Calculated properties

Calculations on Co6Al in No. 148 (at 1.5 GPa) with SevenNet-l3i5 (machine-learned potential) yield a volume of 11.3 Å³/atom.
With DFT-PBEsol, we obtain for TaW4MoAs6 in P3m1 a density of states within about 0.4 eV of the Fermi level of 0.965 states/eV per atom.